Simulation summary

Task: estimate the DFT-r2SCAN result for Cs2UO2Cl4 (space group C2/m) (+0.75% biaxial strain in the (001) plane).
Answer: total (electronic + ionic) dielectric constant 6

Q: What does DFT-r2SCAN give for Y4In3GaO12 (space group P-1)?
A: The computed band-gap energy is 3.5 eV.

Q: What does DFT-r2SCAN give for Ga2Co2Ge (space group No. 164)?
A: The density of states within about 0.2 eV of the Fermi energy is 0.632 states/eV per atom.

Task: estimate the DFT-HSE06 result for ZnHgSn2S4 (space group No. 160).
Answer: ρ 4.629 g/cc, avg. NN distance r_NN 2.536 Å, unit cell dimension a 3.985 Å, unit-cell edge length c 49.44 Å and average distance from the Sn site to its 4 nearest neighbors 2.887 Å

Q: What does PBEsol+DMFT give for VTiZrHfS8 (space group No. 10) (constrained to the HfZrTiSnS8 lattice)?
A: The largest long-lived d-shell local moment in the paramagnetic state is 1.078 μ_B, the highest instantaneous on-site magnetic moment of the d electrons is 1.912 μ_B and the m*/m_band is 2.004.

Q: What does PET-OMat-S (machine-learned potential) give for InNa3Cl6 (space group No. 146)?
A: The E_f is -1.7 eV/atom.

Q: What does DFT-PBEsol give for Ni3IrTi3Si5 (space group No. 160) (under biaxial strain of +1% in the (0001) plane)?
A: The density of states within about 0.4 eV of the Fermi energy is 0.510 states/eV per atom, the total energy per atom referenced to zero strain is 2.169 meV atom⁻¹ and the avg. in-plane stress (+ = tension) is 2.550 GPa.

Task: estimate the DFT-HSE06 result for Hf2CAs (space group No. 194).
Answer: density of states within about 0.2 eV of the Fermi energy 0.370 states/eV per atom

Q: What does PET-OMat-S (machine-learned potential) give for In4PSb3 (space group I222)?
A: The B_0 is 51 GPa.

Task: estimate the MS-PBEl result for Ni4NdSi (space group No. 65) (remark: doubtful: it includes the strain energy of another functional's geometry).
Answer: E_f -0.5 eV/atom

Task: estimate the DFT-HSE06 result for NiCoPd2Sb8 (space group No. 2).
Answer: volume per atom 21 Å³/atom

Task: estimate the DFT-PBEsol result for Ti2BiNaO6 (space group No. 146) (under biaxial strain of -2.4% in the (0001) plane).
Answer: volume per atom 11 Å³/atom

Task: estimate the DFT-r2SCAN result for Mg3Be2SSe4 (space group No. 119).
Answer: B_0 63 GPa

Task: estimate the EV93 result for CsS3 (space group No. 2).
Answer: directional harmonic mean hole mass ⟨1/m_h*⟩⁻¹ 2.312 m0

Task: estimate the DFT-HSE06 result for Fe2Ti2Zr2As3 (space group No. 38).
Answer: computed band-gap energy 0.0 eV

Q: What does DFT-r2SCAN give for H6InGaN2F6 (space group Cm) (+1% biaxial strain in the (001) plane) (remark: doubtful)?
A: The directional harmonic mean hole mass ⟨1/m_h*⟩⁻¹ is 4.499 m0.